Simulation summary

4H-SiC (P6₃mc, #186), gold-for-carbon substitution, 4H phase, 1×10²⁰ cm⁻³ defects on C h sites, charge state +3, without free-carrier scattering; HSE06 (partly with r2SCAN force constants) + T-matrix and Boltzmann transport (remark: the same calculation in r2SCAN missed its lab check on dopants that give free carriers; from a small supercell, whose images affect the defect strongly); mean rate of pure mass-difference scattering of phonons by defects at 2 THz: 5.2 ns⁻¹; mean rate of pure mass-difference scattering of phonons by defects at 3 THz: 70 ns⁻¹; mean rate of pure mass-difference scattering of phonons by defects at 4 THz: 840 ns⁻¹; mean rate of pure mass-difference scattering of phonons by defects at 6 THz: 130 ns⁻¹; mean rate of pure mass-difference scattering of phonons by defects at 8 THz: 63 ns⁻¹; mean rate of pure mass-difference scattering of phonons by defects at 12 THz: 80 ns⁻¹
wurtzite ZnO (P63mc), Mg on Zn's site, neutral, 1e20 defects/cm³; HSE06 (partly with r2SCAN force constants) + T-matrix and Boltzmann transport (remark: the same calculation in r2SCAN missed its lab check; the longest shear waves are probably too slow); mean rate of pure mass-difference scattering of phonons by defects at 0.5 THz: 0.0042 ns⁻¹; mean rate of pure mass-difference scattering of phonons by defects at 1 THz: 0.060 ns⁻¹
wurtzite AlN (P6₃mc, #186), bromine-for-nitrogen substitution, +2 charge state, 1 × 10²⁰ defects per cm³, excluding phonon scattering by free carriers; r2SCAN + T-matrix and Boltzmann transport (remark: this method missed its lab check on dopants that give free carriers); mean rate of pure mass-difference scattering of phonons by defects at 2 THz: 0.82 ns⁻¹; mean rate of pure mass-difference scattering of phonons by defects at 3 THz: 5.7 ns⁻¹; mean rate of pure mass-difference scattering of phonons by defects at 4 THz: 31 ns⁻¹; mean rate of pure mass-difference scattering of phonons by defects at 6 THz: 200 ns⁻¹; mean rate of pure mass-difference scattering of phonons by defects at 8 THz: 60 ns⁻¹; mean rate of pure mass-difference scattering of phonons by defects at 12 THz: 88 ns⁻¹
zinc-blende GaP, tungsten-for-gallium substitution, charge state +1, 2 unpaired electrons, free-carrier scattering neglected, defect concentration 1 × 10²⁰ cm⁻³; r2SCAN + T-matrix and Boltzmann transport (remark: this method missed its lab check on dopants that give free carriers; leaves out scattering by the defect's spin or reorientation); mean rate of pure mass-difference scattering of phonons by defects at 0.5 THz: 0.026 ns⁻¹; mean rate of pure mass-difference scattering of phonons by defects at 1 THz: 0.59 ns⁻¹; mean rate of pure mass-difference scattering of phonons by defects at 1.5 THz: 6.4 ns⁻¹; mean rate of pure mass-difference scattering of phonons by defects at 2 THz: 93 ns⁻¹; mean rate of pure mass-difference scattering of phonons by defects at 3 THz: 41 ns⁻¹
alpha-Ga₂O₃, aluminum-for-gallium substitution, charge q = 0, n_def = 1×10²⁰ cm⁻³; r2SCAN + T-matrix and Boltzmann transport (remark: this method missed its lab check); mean rate of pure mass-difference scattering of phonons by defects at 1.5 THz: 0.085 ns⁻¹; mean rate of pure mass-difference scattering of phonons by defects at 2 THz: 0.28 ns⁻¹; mean rate of pure mass-difference scattering of phonons by defects at 3 THz: 1.5 ns⁻¹; mean rate of pure mass-difference scattering of phonons by defects at 4 THz: 7.8 ns⁻¹; mean rate of pure mass-difference scattering of phonons by defects at 6 THz: 34 ns⁻¹; mean rate of pure mass-difference scattering of phonons by defects at 8 THz: 45 ns⁻¹
bixbyite In₂O₃ (Ia3̄, #206), chlorine-for-oxygen substitution, +1 charge state, 1 × 10²⁰ defects per cm³, excluding phonon scattering by free carriers; r2SCAN + T-matrix and Boltzmann transport (remark: this method missed its lab check on dopants that give free carriers); mean rate of pure mass-difference scattering of phonons by defects at 0.5 THz: 0.00044 ns⁻¹; mean rate of pure mass-difference scattering of phonons by defects at 1 THz: 0.0069 ns⁻¹; mean rate of pure mass-difference scattering of phonons by defects at 1.5 THz: 0.035 ns⁻¹; mean rate of pure mass-difference scattering of phonons by defects at 2 THz: 0.11 ns⁻¹; mean rate of pure mass-difference scattering of phonons by defects at 3 THz: 0.42 ns⁻¹; mean rate of pure mass-difference scattering of phonons by defects at 4 THz: 0.56 ns⁻¹
rutile SnO₂ (P4₂/mnm, #136), molybdenum-for-tin substitution, +2 charge state, 1 × 10²⁰ defects per cm³, excluding phonon scattering by free carriers; PBEsol (partly with r2SCAN force constants) + T-matrix and Boltzmann transport (remark: the same calculation in r2SCAN missed its lab check on dopants that give free carriers; the change in the bonds probably reaches beyond the atoms calculated); mean rate of pure mass-difference scattering of phonons by defects at 1.5 THz: 0.037 ns⁻¹; mean rate of pure mass-difference scattering of phonons by defects at 2 THz: 0.14 ns⁻¹; mean rate of pure mass-difference scattering of phonons by defects at 3 THz: 1.6 ns⁻¹; mean rate of pure mass-difference scattering of phonons by defects at 4 THz: 4.7 ns⁻¹; mean rate of pure mass-difference scattering of phonons by defects at 6 THz: 3.9 ns⁻¹; mean rate of pure mass-difference scattering of phonons by defects at 8 THz: 6.0 ns⁻¹